First-principles data

| formula | space group | case | functional | remark | result |
|---|---|---|---|---|---|
| Al1 Li1 | Fd-3m, no. 227 | randomly distributed Li vacancies, 6.2 per 100 lattice sites, or 12% of the Li sites, atoms at rest, averaged over directions | PBEsol + Kubo-Greenwood | not checked against measurements; over 15% unsure, as the sampled cells differ; the extrapolation to zero broadening is over 20% unsure; the cells have too few levels near the Fermi level for a sure extrapolation; unreliable and perhaps mostly an artifact, as the method gives even the perfect crystal a sizable resistivity | residual resistivity 11.8 μΩ cm; residual resistivity per defect concentration 1.9 μΩ cm per % of sites |
| InGaZnO4 (R3m) with Sn on 25% of the Ga sites (3.1×10²¹ cm⁻³) | - | crystal with Ga and Zn in separate layers, periodic array of neutral dopants, at the undoped r2SCAN lattice, no spin-orbit coupling | r²SCAN | the same calculation in HSE06 missed its lab check | computed change in the band gap on doping (between the host-like band edges) -0.302 eV |
| clean (110)-oriented molybdenum surface | - | one impact of a neutral 35 eV Ar atom, incident along the normal, on a line that passes 0.87 Å from Mo at the top and 0.84 Å from Mo 2.1 Å below the top, slab at 0 K, depths below the host's highest atom, negative above it | r2SCAN molecular dynamics | one trajectory, not a mean | depth of the projectile (at 1 fs) -4.12 Å; depth of the projectile (at 6 fs) -3.47 Å; depth of the projectile (at 11 fs) -2.82 Å; depth of the projectile (at 16 fs) -2.17 Å; depth of the projectile (at 21.3 fs) -1.53 Å; depth of the projectile (at 26.4 fs) -1.06 Å |
| interstitial H2O (molecular or as 2 OH) in a-In-Ga-Zn-O with In:Ga:Zn = 1:2:1 | - | at a site beside a void where it rests at charge 0 as two hydroxyls, with O bonded to Ga at 2.06 Å, In at 2.19 Å, In at 2.39 Å, and O bonded to Ga at 1.90 Å, Zn at 2.20 Å, Zn at 2.32 Å, Fermi level at the conduction band minimum, against water vapour | DD-PBE0 | a learned potential made the glass; not checked against measurements, and a related check on crystals missed; without dispersion; one site in one model; includes a lasting rearrangement of the glass | formation energy (charge 0) -0.96 eV |
| gas-phase dissociative electron attachment e⁻ + PdCl2(PMe3) → PdCl(PMe3) + Cl⁻ | - | - | PBE0-D3(BJ)//ωB97X-D3(BJ) | not checked against measurements | thermochemical threshold energy at 0 K -0.23 eV |
| amorphous InGaZnO4 of low density (5.24 g/cm³) | - | O atom (bonded to 2 In and 1 Ga at 1.83 to 2.19 Å), defect-free, quenched sample 1 | LAK on r2SCAN geometries | such values missed their lab check; a learned potential made the glass | quadrupole coupling C_Q of ¹⁷O 4.54 MHz |
| α-Al2O3 | - | copper interstitial, charge 0, spin 1/2, about C1 symmetry, nucleus: O with 3 Al at 1.80 to 1.89 Å and 1 Cu at 2.03 Å, 2.45 Å from the atom with the most spin | r2SCAN on HSE06 geometries | this charge is never the stable one; in a test radical the isotropic part was over 25% off the all-electron value | isotropic ¹⁷O hyperfine coupling a -197 MHz; axial ¹⁷O hyperfine coupling b (A∥ = a + 2b) -18.4 MHz |
| cleavage of hydrogen from surface-bound CH3O, with HCHO and H both staying adsorbed, on TaSi2(10-12) terminated by silicon | - | - | harmonic transition-state theory on rev-vdW-DF2 | this method missed its lab check on barriers; the surface itself rearranges | log10 of the backward rate constant in s⁻¹ (300 °C, per site at unit coverages) 2.1 |
| isolated neutral Rh–Re atom pair | - | lowest electronic state found, relative to the separate atoms | scalar-relativistic LDA | not checked against measurements | interaction energy (0.9 Å apart) 385.8 eV; interaction energy (1 Å apart) 228.8 eV |
| the reaction H2O* + Cl* → HCl* + OH* on Al/Rh-terminated RhAl(110) | - | - | harmonic transition-state theory on optB88-vdW//rev-vdW-DF2 | the same calculation in rev-vdW-DF2 missed its lab check on barriers | log10 of the forward rate constant in s⁻¹ (200 °C, per site at unit coverages) 4.4; log10 of the forward rate constant in s⁻¹ (300 °C, per site at unit coverages) 6.1; log10 of the forward rate constant in s⁻¹ (400 °C, per site at unit coverages) 7.2; log10 of the backward rate constant in s⁻¹ (300 °C, per site at unit coverages) 11.4 |
| α-Ge | - | substitutional copper, charge -3 | PBEsol | from a small supercell, whose images affect the defect strongly; the host's gap nearly or wholly closes in this functional; sensitive to a small gap between the defect's levels | on-site force constant of Cu (in any direction) 9.7 eV/Å² |
| the gas-phase dissociative electron attachment e⁻ + TiCl4(CO) → TiCl4⁻ + CO | - | - | ωB97M-V//ωB97X-D3(BJ) | not checked against measurements; far from the other functionals | thermochemical threshold energy at 0 K -3.12 eV |
| monoclinic HfO2 | P21/c, no. 14 | scandium replacing hafnium, charge -1 | HSE06 | - | distance from Sc to O (the 5th nearest O) 2.21 Å; stretching force constant between Sc and O (the 5th nearest O) 1.0 eV/Å²; distance from Sc to O (the 6th nearest O) 2.26 Å; stretching force constant between Sc and O (the 6th nearest O) -0.7 eV/Å²; distance from Sc to O (the 7th nearest O) 2.31 Å; stretching force constant between Sc and O (the 7th nearest O) -0.7 eV/Å² |
| amorphous In-Ga-Zn oxide (In:Ga:Zn = 4:2:3) | - | In atom (bonded to 5 O; to 6 O without the defect; 2.27 Å from the defect) at an O vacancy (charge +2; the missing O was bonded to 2 In, 1 Ga and 1 Zn; nearest metals Zn at 2.0 Å, In at 2.3 Å, In at 2.4 Å, Ga at 2.5 Å and Ga at 2.7 Å) | LAK on r2SCAN geometries | such values missed their lab check, which had only other elements; a learned potential made the glass | quadrupole coupling C_Q of ¹¹⁵In 359 MHz |
| F/Al(100) with 25.1 F atoms nm⁻² adsorbed on the originally clean surface | - | removal of one surface atom as AlF3(g), 1.27 nm² cell | rev-vdW-DF2//r2SCAN+rVV10 | not checked against measurements; a rebuilt layer, which a real surface needn't reach; an upper bound | removal energy (at the easiest site found, with any ligands taken from the surface) 4.55 eV |
| elementary step CH3OH* + * → CH3O* + H* on Ir(211) | - | - | rev-vdW-DF2 | this method missed its lab check | activation barrier from the adsorbed reactant 0.55 eV; energy of the transition state relative to the gas-phase reactant -0.36 eV |
| RuH2(PF3)4_ads → RuH(PF3)4_ads + H_ads step on the Ru/Si-terminated surface of CsCl-type RuSi(110) | - | - | harmonic transition-state theory on r2SCAN+rVV10//rev-vdW-DF2 | the same calculation in rev-vdW-DF2 missed its lab check on barriers | log10 of the forward rate constant in s⁻¹ (200 °C) 10.0; log10 of the forward rate constant in s⁻¹ (300 °C) 10.5; log10 of the forward rate constant in s⁻¹ (400 °C) 10.9; log10 of the backward rate constant in s⁻¹ (300 °C, per site at unit coverages) 9.1; log10 of the reaction probability per collision from the gas (300 °C) 0.0 |
| methylated amorphous SiO2 (a model of SiOCH), with 2.8 Si-CH3 and 1.4 OH per nm² | - | reaction O-H* + Ru(EtCp)(NC4H4) → O-Ru(NC4H4)* + EtCpH (Ru(EtCp)(NC4H4) = (ethylcyclopentadienyl)(pyrrolyl)ruthenium), 1.45 nm² cell, gas at 10 Pa | transition-state theory on HSE06-D3(BJ)//r2SCAN+rVV10 | r2SCAN+rVV10 missed its lab check on sticking probabilities; a lower path may exist; one patch of a glass that a learned potential made; the product can fall back, so it assumes a further step that takes 1 s; the slab may have a lower form; with estimated vibrations | log10 of the net rate per site in s⁻¹, ignoring competing reactions (150 °C) -21.8; log10 of the net rate per site in s⁻¹, ignoring competing reactions (250 °C) -19.4; log10 of the net rate per site in s⁻¹, ignoring competing reactions (350 °C) -15.9; log10 of the net rate per site in s⁻¹, ignoring competing reactions (450 °C) -13.5 |
| one Pt atom on free-standing graphene with a divacancy whose 4 rim atoms are replaced by N and O in turn | - | where it lands | r2SCAN+rVV10 | this method missed its lab check | distance from the sheet's mid-plane 1.19 Å |
| dissociation step *Rh(CO)4 → *Rh(CO)3 + *CO on the (111) facet of Rh | - | - | harmonic transition-state theory on optB88-vdW//rev-vdW-DF2 | the same calculation in rev-vdW-DF2 missed its lab check on barriers; a ligand is bound by another atom than usual; no saddle, as the path falls straight to the products | log10 of the forward rate constant in s⁻¹ (200 °C) 12.5; log10 of the forward rate constant in s⁻¹ (300 °C) 12.5; log10 of the forward rate constant in s⁻¹ (400 °C) 12.5 |
| interstitially incorporated Al in H-containing amorphous SiBCN (8% H) | - | charge +1, Fermi level at mid-gap, mean over cells' lowest sites | r2SCAN+rVV10 on r2SCAN geometries | not checked against measurements; the glass is a bond-switching model; the guest binds to a flaw of the glass in some cells; the glass settled further in some cells | solution energy (against bulk Al) -2.37 eV; solution energy (against a free Al atom) -6.11 eV |
| bixbyite In2O3 | - | magnesium replacing indium, charge 0, spin 1/2, on the In site with 6 O at a mean 2.19 Å, about C2 symmetry, nucleus: Mg with 6 O at 2.09 to 2.17 Å, part of the defect, 2.09 Å from the atom with the most spin | HSE06 | a lower, rearranged state exists; the sign means little, as η is near 1 | quadrupole coupling eQVzz/h of ²⁵Mg 4.04 MHz; field-gradient asymmetry η 0.94 |
| detachment of CH2CHCHCH from surface-bound Ru(CH2CHCHCH), with both CH2CHCHCH and Ru staying adsorbed, on Ru(0001) | - | - | harmonic transition-state theory on RPBE//rev-vdW-DF2 | - | log10 of the forward rate constant in s⁻¹ (200 °C) 5.1; log10 of the forward rate constant in s⁻¹ (300 °C) 6.4; log10 of the forward rate constant in s⁻¹ (400 °C) 7.4; log10 of the backward rate constant in s⁻¹ (300 °C, per site at unit coverages) 6.0 |
| Ga2O3 in the amorphous phase | - | O atom (bonded to 4 Ga; 3.84 Å from the defect) at interstitial H (charge +1; as a hydroxyl; nearest metals Ga at 2.2 Å, Ga at 2.3 Å, Ga at 2.6 Å, Ga at 2.9 Å and Ga at 2.9 Å) | HSE06 on r2SCAN geometries | such values missed their lab check; a learned potential made the glass; includes a lasting rearrangement of the glass | quadrupole coupling C_Q of ¹⁷O -3.11 MHz |